DFT results

| Compound | Space group | Case | Theory | Remark | Result |
|---|---|---|---|---|---|
| β-Si3N4(0001) surface with 6.0 NH2/nm² and 6.0 NH/nm² | - | reaction N-H* + Mo(NtBu)2(NMe2)2 → N-Mo(NtBu)2(NMe2)* + HNMe2 (first ligand exchange), A = 1.50 nm² per surface cell | RPBE//r²SCAN+rVV10 | r2SCAN+rVV10 missed its lab check on barriers | activation energy with respect to the adsorbed reactant 2.09 eV; apparent barrier referenced to separated reactants 2.63 eV; reverse barrier from the adsorbed products 0.57 eV |
| GaN (wurtzite), Li content 8.33% and Ta content 8.33% of cation sites | - | zero external stress, random alloy modelled by one Ga40Li4Ta4N48 SQS | HSE06 | the same calculation in r2SCAN+rVV10 missed its lab check | ε_∞ perpendicular to c 5.34; high-frequency relative permittivity ε_∞ along c 5.58 |
| gaseous Al(nPr)Cl2⁺ | - | doublet, cation of: dichloro(propyl)aluminium | ωB97X-D3(BJ) | - | Al–C distance (center to ligand) 2.178 Å; Al–Cl distance (center to ligand) 2.038 Å; smallest angle between Al–C and Al–Cl bonds at the same Al atom 107 degrees; maximum C–Al–Cl valence angle 111 degrees; angle Cl-Al-Cl 137 degrees |
| amorphous SiOCN with 11% H (modelled as Si40O40N18C10H14) | - | reaction Si-N + NH3 → Si-NH2 + H-N of one molecule with one Si-N bond, at one 1.77 Å bond picked as typical, with the attacked Si bonded to 1 O, 2 N and 1 C, and the leaving N to 3 Si at angles of 107° and 122° to the bond, in the product | r²SCAN+rVV10 | the glass is a bond-switching model; other bonds change too | leaving-group distance d(Si–N_lg) at the attacked Si 3.32 Å; interatomic distance from the attacked Si center to the N of the reacting molecule 1.81 Å; separation of the migrating hydrogen from the molecule-derived nitrogen 3.37 Å; internuclear distance r from the migrating H to the leaving-group N 1.02 Å |
| amorphous In-Zn-O with In:Zn = 1:3 | - | hydroxyl's H at an O vacancy holding two H (charge +2) | LAK on r²SCAN geometries | such values missed their lab check, which had only other elements; a learned potential made the glass | magnitude of the ²H NQCC C_Q, 4-site average 0.231 MHz; magnitude of the ²H NQCC C_Q, lowest of 4 sites 0.168 MHz; ²H C_Q magnitude (max. of 4 sites) 0.275 MHz; variability (1 SD) in the magnitude of the ²H QCC (C_Q) across 4 sites 0.049 MHz |
| amorphous Al2O3 with 7.2 OH/nm² | - | inhibitor layer of dichlorodimethylsilane (bound by SiMe2Cl2 + H* → SiC2H6Cl* + HCl), A = 1.11 nm² per cell | HSE06-D3(BJ)//r²SCAN+rVV10 | r2SCAN+rVV10 missed its lab check on layers' densities and losses; one patch of a glass that a learned potential made; the slab has a lower form | differential reaction energy per molecule between coverages of 0 and 0.9 nm⁻² -0.80 eV; differential reaction energy per molecule between coverages of 0.9 and 1.8 nm⁻² -0.85 eV; differential reaction energy per molecule between coverages of 1.8 and 2.7 nm⁻² -0.54 eV; differential reaction energy per molecule between coverages of 2.7 and 3.6 nm⁻² 0.01 eV; differential reaction energy per molecule between coverages of 3.6 and 4.5 nm⁻² 2.39 eV |
| amorphous In-Zn-O with In:Zn = 1:5 | - | O atom (neighbours In at 2.11 Å (which has 4 O), Zn at 2.12 Å (5 O), In at 2.16 Å (6 O), Zn at 2.19 Å (4 O); 2.54 Å from the defect) at an O vacancy (charge +1; the missing O was bonded to 3 In; nearest metals In at 1.9 Å, In at 2.2 Å, In at 2.9 Å, Zn at 3.1 Å and Zn at 3.2 Å) | LAK on r²SCAN geometries | a learned potential made the glass; it may ionize in a larger cell; this form is never the stable one in HSE06 | integrated s spin density within the atom's PAW sphere 0.006 electrons; atomic p spin population (PAW sphere) 0.065 electrons |
| reaction Ru(cyclo[CCHCHCHCHCH])(tmm)* → Ru(tmm)* + cyclo[CCHCHCHCHCH]* on Ru(0001) | - | tmm: trimethylenemethane | harmonic transition-state theory on r²SCAN+rVV10//rev-vdW-DF2 | the same calculation in rev-vdW-DF2 missed its lab check on barriers | log10 k_f(200 °C) in s⁻¹ 3.2; log10 k_f(300 °C) in s⁻¹ 4.9; log10 k_f(400 °C) in s⁻¹ 6.1; log10 of the site-normalized backward rate constant in s⁻¹ at unit coverages, 300 °C 10.2 |
| free-standing (111) slab of polar orthorhombic (Pca21) ZrO2 with 2 cation layers | - | c as polar axis, F⁻ bound to the positive polar surface and F on O sites of the negative one, areal density 1 per 46 Å² each | r²SCAN+rVV10 | not checked against measurements | average M–O_4c bond length on the negative polar face 2.20 Å; mean Bader charge on O atoms coordinated to 4 cations on the negatively poled surface -1.33 e |
| surface Hf vacancy on Al/Hf-terminated HfAl(001) (CrB structure) | - | ideal truncation of the bulk crystal | RPBE | the same calculation in r2SCAN missed its lab check on pure metals' adatoms; its lowest form is Al vacancy plus Al on Hf's site; this ideal face wouldn't be stable in equilibrium | hopping barrier along [100] 1.53 eV; activation energy for diffusion along [100] (formation + migration), stoichiometric crystal at 300 °C 2.22 eV; E‡ for migration parallel to [100], relative to the unreconstructed defect configuration 1.22 eV |
| HCl adsorbed on a free monolayer of MoS2, with one top S in 16 missing | - | coverage 0.72 per nm², intact | r²SCAN+rVV10 | not checked against measurements | E_slab+ads − E_slab − E_ads,free -0.24 eV |
| the gas-phase ligand exchange WCl5 + AlH3 → WHCl4 + AlH2Cl | - | - | collision theory for hard spheres 5 Å across | not checked against measurements; no saddle was found, and the real rate may be far lower; the pair may be trapped as a complex | log10 rate constant (upper bound, cm3 molecule-1 s-1, 100 °C, high-P limit) -9.4; log10 rate constant (upper bound, cm3 molecule-1 s-1, 200 °C, high-P limit) -9.3; log10 rate constant (upper bound, cm3 molecule-1 s-1, 300 °C, high-P limit) -9.3; log10 rate constant (upper bound, cm3 molecule-1 s-1, 400 °C, high-P limit) -9.2 |
| bare Mo(110) | - | reaction Mo(CO)6 → Mo(CO)5* + CO* at a full inhibitor layer of 1-octanethiol (bound by OctSH → C8H17S* + ½ H2; 5.9 per nm²), 1.54 nm² cell | r²SCAN+rVV10 | not checked against measurements; the inhibitors move aside, over an unknown barrier; the top may be a constrained point on the way into the layer | transition-state energy referenced to the reactants at infinite separation 5.93 eV; ΔE_TS = E_TS(with inhibitor) − E_TS(without inhibitor), best site on each surface 11.24 eV |
| an O vacancy with added N near the interface of amorphous Al2O3 on amorphous InGaZnO4 | - | 2.0 Å into the amorphous Al2O3 from interface 2 | r2SCAN | one site in one model; shallow levels aren't counted; its depth differs with its charge | preferred charge state for a Fermi level at the valence band top of amorphous InGaZnO4 2 e; charge state of lowest formation energy at the conduction band minimum of amorphous InGaZnO4 0.00 e |
| low-density a-InGaZnO4 (ρ = 5.24 g/cm³) | - | O atom (bonded to 3 In; 3.95 Å from the defect) at an O vacancy holding one H (charge -1; as H on metal; the missing O was bonded to 2 In and 1 Ga; nearest metals In at 1.6 Å, In at 2.0 Å, In at 2.9 Å, In at 3.5 Å and Ga at 3.5 Å) | r2SCAN | such values missed their lab check; a learned potential made the glass; metals trap two of the electrons, and in HSE06 such forms are almost never as stable as charge +1 | electric quadrupole coupling constant C_Q of the O-17 nucleus 3.62 MHz; quadrupolar asymmetry parameter η_Q 0.26 |
| hydrogenated amorphous silicon carbonitride (SiCN:H) with 21% H (modelled as Si46N32C26H28) | - | one H2 molecule | transition-state theory on r²SCAN on r²SCAN+rVV10 geometries | not checked against measurements; the glass is a bond-switching model; for the intact gas, which may also react with the glass; uncertain by an order of magnitude or more; a real film may be far more permeable | dilute-gas permeability at 25 °C (log10 of the value in mol/(m s Pa), median of 5 cells) -31.1; dilute-gas permeability at 200 °C (log10 of the value in mol/(m s Pa), median of 5 cells) -24.5; dilute-gas permeability at 400 °C (log10 of the value in mol/(m s Pa), median of 5 cells) -21.2 |
| adsorbed Ti cluster of size n = 3 on Ta(110) | - | lowest-energy structure found, unreacted with the surface | PBEsol | the same calculation in r2SCAN+rVV10 missed its lab check | energy per atom to break the cluster up completely into isolated adatoms on the surface 0.35 eV; energy cost of splitting off one atom as an isolated adatom 0.66 eV; E_f/atom, referenced to the bulk metal 0.14 eV; cohesive energy per atom of the adsorbed cluster, including its bonding to the surface, vs. free atoms (positive = bound) 5.68 eV |
| CH3N(C)CHCO adsorbed on Co(0001) | - | - | r²SCAN+rVV10//rev-vdW-DF2 | the same calculation in rev-vdW-DF2 missed its lab check | reaction energy of formation from gaseous CH4, NH3, H2O and H2 5.84 eV |
| first intermediate in the aqueous cleavage of the Si-F bond of Si(OSiH3)(OH)2-F (a cluster model of fluorinated SiO2) by acid hydrolysis with H3O⁺ | - | 3 further explicit waters, etchant at 1 mol/L, associative path; at this point: adduct | ωB97M-V/SMD//B3LYP-D4 | - | Si-F Wiberg bond order (bond to the leaving group) 0.53; net atomic charge of the silicon centre from intrinsic atomic orbitals 1.94 e; IAO charge on the leaving F -0.63 e |
| transition state of the gas-phase protolysis Rh(cod)Cp + HI → Rh(cod)I + CpH | - | singlet path; cod: 1,5-cyclooctadiene | ωB97X-D3(BJ) | - | absolute value of the imaginary frequency 963 cm-1; sum of Hirshfeld charges on the atoms of the first reactant 0.42 e |
| reaction [Sb(OH)4]⁻ + H4SiO4 ⇌ [Sb(H2SiO4)(OH)2(H2O)]⁻ + H2O in aqueous solution | - | ligand, in any protonation state: silicate | ωB97M-V/C-PCM//B3LYP-D4 with no outer waters | not checked against measurements, and ωB97M-V/SMD's mean absolute error on binding constants is 8.1 log units | base-10 logarithm of the equilibrium constant at 25 °C 1.9 |
| gas-phase ion-pair formation e⁻ + MoCl4(NMe2) → MoCl4⁻ + NMe2⁺ + e⁻ | - | - | ωB97M-V//ωB97X-D3(BJ) | not checked against measurements; a ground state's spin is unsure; the ion is taken intact, though it has a lower isomer | thermochemical threshold at 0 K 7.53 eV |
| HfF4(100) facet | - | reaction Hf* + 4 F* + Si(CH3)3(OCH3)(g) → Hf vacancy + HfF3(OCH3)(g) + SiF(CH3)3(g) at a top Hf atom (originally bonded to 6 F), surface area of 1.52 nm² per cell | RPBE//r²SCAN+rVV10 | r2SCAN+rVV10 missed its lab check on which materials etch | net reaction energy per atom removed 0.61 eV |
| BaNiSn3 | I4mm | r2SCAN structure | HSE06 + Boltzmann transport with a constant relaxation time | the same calculation in r2SCAN missed its lab check on Hall coefficients for a constant mean free path | ordinary R_H (B ∥ a, B → 0, 295 K) 3.52 ×10⁻¹⁰ m³/C; initial slope dρ_H/dB of the ordinary Hall resistivity at 295 K for B ∥ c (negative if electron-like) 4.34 ×10⁻¹⁰ m³/C; ordinary Hall coefficient R_0 in the weak-field limit at 295 K, averaged over directions (negative for electron-like carriers) 3.79 ×10⁻¹⁰ m³/C |
| reaction [TaF4(OH)2]⁻ + HF ⇌ [TaF5(OH)]⁻ + H2O in aqueous solution | - | - | ωB97M-V/SMD//B3LYP-D4 with no outer waters | not checked against measurements, and ωB97M-V/SMD's mean absolute error on binding constants is 8.1 log units | base-10 logarithm of the equilibrium constant at 25 °C 7.8; Δ_rG° at 25 °C -44.8 kJ mol⁻¹ |
| loss of Cl⁻ from Si(CF3)Cl2 on gas-phase electron attachment to leave neutral Si(CF3)Cl | - | - | r²SCAN-D4//ωB97X-D3(BJ) | not checked against measurements | thermochemical threshold at 0 K 0.00 eV |
| molybdenum interstitial in amorphous Nb2O5 | - | total cell charge +6, mean over cells of the lowest-energy site | r2SCAN | a learned potential made the glass | Bader effective charge of Mo, positive for electron loss 2.81 e; net magnetic moment (spin) 0 Bohr magnetons |
| alpha-quartz SiO2 | - | selenium incorporated on the oxygen sublattice, charge +1, spin 1/2, about C1 symmetry, nucleus: O with 2 Si at 1.62 to 1.63 Å, 3.25 Å from the atom with the most spin | r²SCAN on HSE06 geometries | in a test radical the isotropic part was over 25% off the all-electron value | ¹⁷O isotropic hyperfine coupling constant -12.1 MHz; axial component of the ¹⁷O hyperfine tensor, (A∥ − A_iso)/2 -3.38 MHz |
| CH3O(ads) → HCHO(ads) + H(ads) on the Rh(111) surface | - | - | r²SCAN+rVV10//rev-vdW-DF2 | the same calculation in rev-vdW-DF2 missed its lab check; the slab's lower magnetic state isn't used | activation energy from the adsorbed reactant 0.55 eV |
| gas-phase ion-pair formation e⁻ + MoPhCl5 → MoCl5⁻ + Ph⁺ + e⁻ | - | - | PBE0-D3(BJ)//ωB97X-D3(BJ) | not checked against measurements | thermochemical threshold at 0 K 4.89 eV |
| 2H-stacked WS2 (P63/mmc) in which arsenic substitutes for 1.56% of the sulfur atoms (impurity density 5.7×10²⁰ cm⁻³) | - | layered bulk, neutral dopants in a periodic supercell, undoped r2SCAN+rVV10 lattice parameters, without SOC | HSE06 on r²SCAN+rVV10 geometries | not checked against measurements | free-hole count per dopant 1; calculated host E_g without dopants 1.576 eV |
| amorphous HfO2 with 6.7 OH per nm² | - | reaction [C2H5S]* + Hf(NMe2)4 → NMe2* + [C2H5S]Hf(NMe2)3 (Hf(NMe2)4 = tetrakis(dimethylamido)hafnium) at a full inhibitor layer of ethanethiol (bound by EtSH + OH* → C2H5S* + H2O; 3.3 per nm²), less one molecule per cell,, 1.19 nm² cell | r²SCAN+rVV10 | not checked against measurements; one patch of a glass that a learned potential made; the separated products may be too high | energy of the separated products relative to the separated reactants 0.27 eV |